DFT results

Calculations on the reaction PhMe* + O* → cyclo[C(CH2)CHCHCHCHCH]* + OH* on Mo(110) with RPBE//rev-vdW-DF2 (remark: not checked against measurements) yield a ΔE of reaction with adsorbates at infinite separation of 0.58 eV. Calculations on Al(CH3)F* → Al(CH3)* + F* on Al/Ni-terminated NiAl(110) with RPBE//rev-vdW-DF2 (remark: this method puts whole depositions too far uphill) yield a ΔE of reaction with adsorbates at infinite separation of 0.68 eV. Calculations on the etch step *RuO + *Cl → RuOCl(g) (the Ru is an adatom, and takes Cl from the terrace) on Ru(0001) with 4.0 Cl per nm² on its terrace (1.01 nm² cell) with r2SCAN+rVV10 (remark: not checked against measurements; the product is barely a minimum) yield a surface reaction energy before product desorption of 0.40 eV. With r2SCAN+rVV10//rev-vdW-DF2, we obtain for the reaction cyclo[CCHCHCHCH]* → cyclo[CCCHCHCH]* + H* on Si-terminated Mo3Si(110) (remark: not checked against measurements) a ΔE of reaction with adsorbates at infinite separation of 0.45 eV. With RPBE//rev-vdW-DF2, we obtain for the dissociation of adsorbed CO into adsorbed C and O atoms on Rh(111) with 6.0 preadsorbed CO per nm² (A = 1.01 nm²) (remark: not checked against measurements) a ΔE of reaction with adsorbates at infinite separation of 1.66 eV. Calculations on the reaction [C2F3O2]* + Ru(tmm)(CO)3 → [C2F3O2]Ru(tmm)(CO)2* + CO (Ru(tmm)(CO)3 = tricarbonyl(trimethylenemethane)ruthenium) at a full inhibitor layer of CF3COOH (bound by CF3COOH + NH2* → C2O2F3* + NH3; 3.4 per nm²), less one molecule per cell, on amorphous Si3N4 with 4.3 NH2 and 4.3 NH per nm² (1.16 nm² cell) with r2SCAN+rVV10 (remark: not checked against measurements; its edge-sharing tetrahedra may be unusually reactive; one patch of a glass that a learned potential made; the separated products may be too high; the slab has a lower form) yield a reaction energy from the separated reactants to the separated products of 1.01 eV. Calculations on the reaction [C2H2N3]* + Mo(CO)6 → [C2H2N3]Mo(CO)5* + CO at a full inhibitor layer of 1,2,4-triazole (bound by triazole + OH* → C2H2N3* + H2O; 3.4 per nm²), less one molecule per cell, on amorphous SiO2 with 4.1 OH/nm² (supercell area of 1.45 nm²) with rev-vdW-DF2//r2SCAN+rVV10 (remark: not checked against measurements; one patch of a glass that a learned potential made; the slab has a lower form) yield a reaction energy from the separated reactants to the adsorbed products of 0.02 eV and a reaction energy from the separated reactants to the separated products of 0.31 eV. With RPBE//rev-vdW-DF2, we obtain for the reaction CH3NHCHCH2* → CH3NHCCH2* + H* on Co/Si-terminated CoSi(100) (remark: not checked against measurements) a ΔE of reaction with adsorbates at infinite separation of 0.40 eV. Calculations on the reaction H* + H* → H2(g) (recombinative desorption) at neighbouring atoms of two dimers in one row (Ge-H and Ge-H) on H-covered Ge(001)-2×1, strained by −3.0% in its plane (2.41 nm² cell) with rev-vdW-DF2//r2SCAN+rVV10 (remark: not checked against measurements; its electronic state is in doubt) yield a ΔE_rxn (adsorbed products, before desorption) of 1.30 eV and a desorption energy E_des (gaseous product) of -0.13 eV. With optB88-vdW//rev-vdW-DF2, we obtain for splitting of chemisorbed Al(CH3)2Br into adsorbed Al(CH3)2 and a bromine adatom on Al-terminated Al3Ti(110) (remark: this method puts whole depositions too far uphill; an adsorbate has partly split) a ΔE of reaction with adsorbates at infinite separation of -0.05 eV. Calculations on the surface reaction Mo(NH2)I(ads) → Mo(HI)(NH)(ads) on Mo/N-terminated β-Mo2N(001) with r2SCAN+rVV10//rev-vdW-DF2 (remark: this method puts whole depositions too far uphill; the program warned about an electronic state) yield a ΔE of reaction with adsorbates at infinite separation of 2.62 eV. Calculations on the reaction O-[C6H11]* + MoCl5 → O-MoCl4* + [C6H11]Cl at a full inhibitor layer of 3-hexyne (bound by hexyne + H* → C6H11*; 2.7 per nm²) on model native oxide of Mo: a-MoO3, 4.1 OH nm⁻² (supercell area of 1.46 nm²) with rev-vdW-DF2//r2SCAN+rVV10 (remark: not checked against measurements; one patch of a glass that a learned potential made) yield a reaction energy from the separated reactants to the adsorbed products of -0.27 eV and a reaction energy from the separated reactants to the separated products of 0.15 eV. Calculations on the reaction cyclo[C(CH2CH3)CH2CH2CHCH]* → EtCpH* + H* on Al/Ir-terminated IrAl(110) (EtCpH: 1-ethylcyclopentadiene) with optB88-vdW//rev-vdW-DF2 (remark: not checked against measurements) yield a ΔE of reaction with adsorbates at infinite separation of -0.53 eV. Calculations on the reaction AlMe3 → AlMe2* + Me* (AlMe3 = trimethylaluminium) on bare TiN(100) (1.16 nm² cell) with r2SCAN+rVV10 (remark: not checked against measurements) yield a reaction energy from the separated reactants to the adsorbed products of -0.98 eV. With rev-vdW-DF2//r2SCAN+rVV10, we obtain for the etch step *Zn + *OH + HCl(g) → *Zn-Cl + H2O(g) (HCl turning OH into H2O; once the site has reacted with 1 HCl) on bare wurtzite ZnO(10-10) (1.34 nm² cell) (remark: not checked against measurements) a reaction energy from separated reactants to separated products of -0.28 eV. With HSE06-D3(BJ)//r2SCAN+rVV10, we obtain for the reaction O-H* + HfCp(NMe2)3 → O-Hf(C5H5)(NMe2)2* + HNMe2 (HfCp(NMe2)3 = (cyclopentadienyl)tris(dimethylamido)hafnium) at a full inhibitor layer of ethanol (bound by EtOH + OH* → C2H5O* + H2O; 5.9 per nm²) on amorphous HfO2 with 6.7 OH per nm² (1.19 nm² cell) (remark: not checked against measurements; a surface atom is drawn up, over an unknown barrier; one patch of a glass that a learned potential made) a reaction energy from the separated reactants to the adsorbed products of 1.11 eV and a reaction energy from the separated reactants to the separated products of 0.56 eV. Calculations on the surface reaction HF(ads) → F(ads) + H(ads) on Al/Co-terminated CoAl(110) with rev-vdW-DF2 (remark: not checked against measurements) yield a ΔE of reaction with adsorbates at infinite separation of -1.35 eV. Calculations on the reaction As (adatom) + Ge (top layer) → As (top layer) + Ge (adatom) (an adatom's exchange into the top layer) on clean Si(001)-(2×1) surface with Ge as the topmost atomic layer (surface supercell of 2.36 nm²) with HSE06-D3(BJ)//r2SCAN+rVV10 (remark: not checked against measurements) yield a reaction energy, E(products) − E(reactants) of -0.13 eV and a reaction energy to the product at the most stable site found of -0.28 eV. With rev-vdW-DF2, we obtain for SiH3* dissociation to SiH2* + H* on Ni-terminated δ-Ni2Si(100) (cell axes ordered b < a < c) (remark: not checked against measurements) a ΔE of reaction with adsorbates at infinite separation of 0.37 eV. Calculations on splitting of chemisorbed H2O into adsorbed OH and a hydrogen adatom on Si-terminated TaSi2(10-12) with RPBE//rev-vdW-DF2 (remark: not checked against measurements) yield a ΔE of reaction with adsorbates at infinite separation of -0.83 eV. Calculations on SiBrI* → SiBr* + I* on the Si-terminated C54-TiSi2(111) surface with rev-vdW-DF2 (remark: not checked against measurements) yield a ΔE of reaction with adsorbates at infinite separation of -0.14 eV. With r2SCAN+rVV10//rev-vdW-DF2, we obtain for the reaction H2O* → OH* + H* on Si-terminated tetragonal MoSi2(112) (remark: not checked against measurements) a ΔE of reaction with adsorbates at infinite separation of -1.54 eV. With optB88-vdW//rev-vdW-DF2, we obtain for the reaction SiH* → H* + Si* on Ni/Si-terminated NiSi(010) (axes b < a < c) (remark: not checked against measurements) a ΔE of reaction with adsorbates at infinite separation of -0.05 eV. With optB88-vdW//rev-vdW-DF2, we obtain for the dissociation of adsorbed CH3CH2C(O)CHCHCHCH into adsorbed CH3CH2C(O)CCHCHCH and H on Co(0001) (remark: not checked against measurements) a ΔE of reaction with adsorbates at infinite separation of -0.08 eV.